Calculated properties

TiRhCuAl (F-43m, no. 216), Si_Al center, on 1 of 8 sublattice sites by r2SCAN => density of electronic states g(E) within roughly 0.4 eV on either side of the Fermi level 0.626 states/eV per atom
ScRh2NiB (P4/mmm, no. 123), Ru_Rh center, on 1 of 12 sublattice sites by r²SCAN+rVV10 => density of electronic states g(E) within roughly 0.4 eV on either side of the Fermi level 0.405 states/eV per atom